{"formula": "orthorhombic InAg₂Au", "sg": "Pmmm, #47", "xc": "DFT-PBEsol", "c13 [GPa]": 98.41, "c33 [GPa]": 135.8, "c44 [GPa]": 35.73, "intraband plasma frequency ω_p (isotropic average) [eV]": 8.369, "ω_p (basal plane) [eV]": 8.585, "unscreened plasma frequency along c [eV]": 7.918}
{"formula": "trigonal Zn₂NaKP₂", "sg": "P3̄m1, #164", "xc": "SOGGA", "c13 [GPa]": 14.06, "c33 [GPa]": 43.91, "c44 [GPa]": 19.49, "polycrystalline Poisson's ratio ν (Hill average)": 0.215, "longitudinal wave speed c_L in a polycrystal [km/s]": 5.080, "v_t (polycrystal) [km/s]": 3.060}
{"formula": "rhombohedral TlLiNaSb", "sg": "R3m, #160", "xc": "DFT-PBEsol", "remark": "doubtful: it relaxed to a cell whose proportions differ from the given one's by over 8%", "c13 [GPa]": 13.14, "c33 [GPa]": 16.13, "c44 [GPa]": 3.52, "polycrystalline Poisson's ratio ν (Hill average)": 0.342, "longitudinal wave speed c_L in a polycrystal [km/s]": 2.211, "v_t (polycrystal) [km/s]": 1.085}
{"formula": "LiCdPSe4", "sg": "I-4", "xc": "DFT-PBEsol", "c13 [GPa]": 20.13, "c33 [GPa]": 30.23, "c44 [GPa]": 10.35, "polycrystalline Poisson's ratio ν (Hill average)": 0.340, "longitudinal wave speed c_L in a polycrystal [km/s]": 2.805, "v_t (polycrystal) [km/s]": 1.381}
{"formula": "BaZnOSe", "sg": "P63mc", "xc": "DFT-PBEsol", "c13 [GPa]": 35.38, "c33 [GPa]": 77.09, "c44 [GPa]": 26.60, "polycrystalline Poisson's ratio ν (Hill average)": 0.306, "longitudinal wave speed c_L in a polycrystal [km/s]": 4.018, "v_t (polycrystal) [km/s]": 2.125}
{"formula": "NiAg3", "sg": "P4/mmm", "xc": "DFT-PBEsol", "c13 [GPa]": 128.4, "c33 [GPa]": 154.5, "c44 [GPa]": 67.33, "intraband plasma frequency ω_p (isotropic average) [eV]": 5.834, "ω_p (basal plane) [eV]": 5.836, "unscreened plasma frequency along c [eV]": 5.830}
{"formula": "tetragonal Hg₃MgS₄", "sg": "I4̄2m, #121", "xc": "DFT-PBEsol", "c13 [GPa]": 53.45, "c33 [GPa]": 70.84, "c44 [GPa]": 24.26, "polycrystalline Poisson's ratio ν (Hill average)": 0.376, "longitudinal wave speed c_L in a polycrystal [km/s]": 3.570, "v_t (polycrystal) [km/s]": 1.593}
{"formula": "hexagonal LaSeF", "sg": "P6₃mc, #186", "xc": "DFT-PBEsol", "c13 [GPa]": 38.02, "c33 [GPa]": 123.8, "c44 [GPa]": 7.24, "polycrystalline Poisson's ratio ν (Hill average)": 0.375}
{"formula": "AlGeP", "sg": "R3m", "xc": "DFT-PBEsol", "c13 [GPa]": 36.99, "c33 [GPa]": 167.4, "c44 [GPa]": 37.73, "polycrystalline Poisson's ratio ν (Hill average)": 0.256, "empirically predicted hardness H_V [GPa]": 6.996, "longitudinal wave speed c_L in a polycrystal [km/s]": 6.447}
{"formula": "tetragonal Cu₂STe", "sg": "P4̄m2, #115", "xc": "DFT-PBEsol", "c13 [GPa]": 75.78, "c33 [GPa]": 103.1, "c44 [GPa]": 21.53, "intraband plasma frequency ω_p (isotropic average) [eV]": 4.826, "ω_p (basal plane) [eV]": 5.323, "unscreened plasma frequency along c [eV]": 3.631}
{"formula": "Mn2VAl3", "sg": "P4/mmm", "xc": "DFT-PBEsol", "c13 [GPa]": 116.8, "c33 [GPa]": 168.0, "c44 [GPa]": 131.5, "maximum spin magnetic moment on a single atom [μ_B]": 2.398, "polycrystalline Poisson's ratio ν (Hill average)": 0.263, "longitudinal wave speed c_L in a polycrystal [km/s]": 7.089}
{"formula": "rhombohedral Lu₄SiGe₃O₁₄", "sg": "R3̄m, #166", "xc": "DFT-PBEsol", "c13 [GPa]": 136.6, "c33 [GPa]": 408.1, "c44 [GPa]": 131.1, "polycrystalline Poisson's ratio ν (Hill average)": 0.257, "longitudinal wave speed c_L in a polycrystal [km/s]": 6.830, "v_t (polycrystal) [km/s]": 3.906}
{"formula": "rhombohedral ScAuS₂", "sg": "R3̄m, #166", "xc": "SG4", "c13 [GPa]": 65.35, "c33 [GPa]": 267.9, "c44 [GPa]": 4.99, "polycrystalline Poisson's ratio ν (Hill average)": 0.393}
{"formula": "Ti2CuSn", "sg": "P4/mmm", "xc": "DFT-PBEsol", "c13 [GPa]": 108.5, "c33 [GPa]": 199.8, "c44 [GPa]": 100.2, "polycrystalline Poisson's ratio ν (Hill average)": 0.315, "longitudinal wave speed c_L in a polycrystal [km/s]": 5.309, "v_t (polycrystal) [km/s]": 2.760}
{"formula": "BaRhZn2", "sg": "R3m", "xc": "DFT-PBEsol", "c13 [GPa]": 23.92, "c33 [GPa]": 84.29, "c44 [GPa]": 10.57, "intraband plasma frequency ω_p (isotropic average) [eV]": 3.554, "ω_p (basal plane) [eV]": 4.047, "unscreened plasma frequency along c [eV]": 2.264}
{"formula": "InGa2Al2As5", "sg": "I-4m2", "xc": "DFT-PBEsol", "c13 [GPa]": 50.53, "c33 [GPa]": 101.3, "c44 [GPa]": 47.93, "polycrystalline Poisson's ratio ν (Hill average)": 0.266, "empirically predicted hardness H_V [GPa]": 5.645, "longitudinal wave speed c_L in a polycrystal [km/s]": 4.965}